DFT results

Compound & Space group & System & Method & Remark & Energy of CH4's fragments side by side in r2SCAN [eV] \\
\hline
Li7NbO6 (0001) & R3 & - & DFT (r2SCAN) & on the second side of (0001), C next to Li, H to O & 0.87 \\
CaCu4Sn2 (100) & I4/mcm & - & DFT (r2SCAN) & on (100), C next to Ca and Cu, H to Cu & 0.53 \\
Eu2VO4 (100) & I4/mmm & - & DFT (r2SCAN) & on (100), C next to V, H to O & 0.44 \\
Ga2SnTe & I-42d & (110) surface & DFT (r2SCAN) & on (110), C next to Ga, H to Ga and Sn & 0.57 \\
Fe3Al2Si3 (010) & P-1 & - & DFT (r2SCAN) & on (010), C next to Al and Fe, H to Fe & -0.22 \\
GdMg & P4/mmm & (101) surface & DFT (r2SCAN) & on (101), next to Gd and Mg & -0.91 \\
wurtzite-derived Mg2PN3 (100) & - & - & DFT (r2SCAN) & on (100), C next to Mg, H to N & 0.07 \\
Ti5Ta (10-10) & P-62m & - & DFT (r2SCAN) & on (10−10), C next to Ti, H to Ta and Ti & -0.98 \\
monoclinic gallium sesquisulfide (010) & Cc & - & DFT (r2SCAN) & on (010), C next to Ga, H to S & 0.64 \\
chalcopyrite cadmium tin arsenide (110) & - & - & DFT (r2SCAN) & on (110), C next to Sn, H to As & -0.08 \\
Ag2ZnSiSe3S (010) & Cm & - & DFT (r2SCAN) & on (010), C next to Ag and Zn, H to Se & 1.00 \\
Y4Pd12P (111) & Im-3m & - & DFT (r2SCAN) & on (111), next to Pd and Y & -0.06 \\